Simulation summary

Al$_{4}$Ir$_{5}$RuMo$_{2}$ (space group I4/mmm, No. 139) (-1.6% axial strain in the [100] direction) was studied in PBEsol, where its calculated bandgap equals 0.0 eV. SnSi$_{6}$C (space group P3m1, No. 156) (at p = 15 GPa) was studied in mBEEF, where its DOS near E$_{F}$ (about ±0.2 eV) equals 0.163 states/eV per atom. Within PET-OMAD-S+D3(BJ) (machine-learned potential), CuScS2 (space group I-42d) is found to have a wavenumber of the lowest-lying optical phonon at the Brillouin zone centre (negative if imaginary) of 50.26 cm-1. Within PBEsol0, ZrTi2Pt3Si3 (space group P3m1) (-2% biaxial strain in the (0001) plane) is found to have a calculated smallest valence-to-conduction band gap at the same k-point of 2.907 eV. Ti3Mo2Pt (space group P4/mmm) was studied in PBEsol (remark: without LO-TO splitting), where its highest-frequency Γ mode without LO–TO splitting equals 298 cm-1. AuSr$_{2}$As (space group R$\bar{3}$m, No. 166) was studied in MACE-MPA-0 (machine-learned potential), where its wavenumber of the lowest-lying optical phonon at the Brillouin zone centre (negative if imaginary) equals 53.62 cm-1. Within PBEsol, MoP (space group P$\bar{6}$m2, No. 187) ((11$\bar{2}$0) plane strained biaxially by +2%, remaining dimensions unchanged) is found to have an intrinsic resistivity at 300 K of 12 μΩ-cm. Within rev-vdW-DF2, AuLa$_{2}$ (space group Pnnm, No. 58) (at the lattice parameters of La$_{2}$Ir) is found to have a DOS near E$_{F}$ (about ±0.4 eV) of 1.602 states/eV per atom. Within r2SCAN, Al$_{2}$GaLuSe$_{6}$ (space group R3m, No. 160) (remark: without LO-TO splitting) is found to have a highest-frequency Γ mode without LO–TO splitting of 440 cm-1. Within r2SCAN, SrH$_{2}$PbO$_{2}$BrCl (space group Cm, No. 8) (+3% axial strain in the [100] direction) is found to have a mean atomic volume of 19 Å^3/atom. ordered Hf$_{0.5}$Zr$_{1.5}$Ag (space group P4mm, No. 99) was studied in HSE06, where its wavenumber of the lowest-lying optical phonon at the Brillouin zone centre (negative if imaginary) equals 68.72 cm-1. Cs2GeCl5Br (space group I4mm) (-0.8% uniaxial strain along [110]) was studied in PBEsol (remark: without LO-TO splitting), where its highest-frequency Γ mode without LO–TO splitting equals 295 cm-1. CuV$_{3}$N (space group Pm$\bar{3}$m, No. 221) was studied in SOGGA11, where its Poisson's ratio (Hill) equals 0.328, its polycrystalline longitudinal sound velocity equals 7.026 km/s, its polycrystalline transverse sound velocity equals 3.553 km/s and its Debye temperature Θ$_{D}$ from the average sound velocity equals 514.3 K. BiY$_{2}$SbSe$_{6}$ (space group Pm, No. 6) (at the lattice parameters of Y$_{2}$BiSbS$_{6}$) was studied in r2SCAN, where its mean NN distance equals 2.725 Å and its average Se-site bond length (first coordination sphere) equals 2.828 Å. Within WC, AlB$_{2}$N$_{3}$ (space group Imm2, No. 44) (at p = 5 GPa) is found to have a calculated smallest valence-to-conduction band gap at the same k-point of 3.242 eV. Within SevenNet-0 (machine-learned potential), YbNi4Cd (space group F-43m) is found to have a wavenumber of the lowest-lying optical phonon at the Brillouin zone centre (negative if imaginary) of 92.60 cm-1. ordered Ge$_{0.5}$Si$_{3.5}$C (space group R3m, No. 160) was studied in r²SCAN+SOC, where its mean atomic volume equals 16 Å^3/atom. Within r2SCAN, epsilon-Fe$_{3}$N is found to have a magnetization M of 1.8 μ_B/atom. In experiments on it, the saturation moment per atom is 1.5 μB (ε). Within PBEsol, ordered Ga$_{0.6}$Al$_{0.4}$As$_{0.8}$Sb$_{0.2}$ (space group R3m, No. 160) is found to have a bulk modulus B$_{0}$ of 65 GPa. CrFeTa2 (space group Fm-3m) (biaxial ε_∥ = +2%, (001) plane) was studied in PET-OMat-S (machine-learned potential), where its energy relative to the unstrained structure equals 14.85 meV per atom and its average in-plane stress (σ$_{xx}$ + σ$_{yy}$)/2 (tensile > 0) equals 7.974 GPa. Within r2SCAN, TiPt6Pd (space group P4/mmm) (-2% biaxial strain in the (001) plane) is found to have a lattice constant a of 5.446 Å, a c lattice constant of 4.003 Å, a calculated density of 18.53 g/cc, a mean NN distance of 2.705 Å, a shortest Ti nearest-neighbour distance of 2.723 Å and a distance from Ti to its farthest first-shell neighbor of 2.759 Å. Within r2SCAN, Ca2Au2AsP (space group P3m1) (remark: doubtful) is found to have a wavenumber of the lowest-lying optical phonon at the Brillouin zone centre (negative if imaginary) of 41.99 cm-1. La$_{2}$LiO$_{3}$H (space group Immm, No. 71) was studied in WC, where its calculated smallest valence-to-conduction band gap at the same k-point equals 2.627 eV. Within HSE06, Sc3Co6AlIn2 (space group C2/m) is found to have a mean atomic volume of 14 Å^3/atom.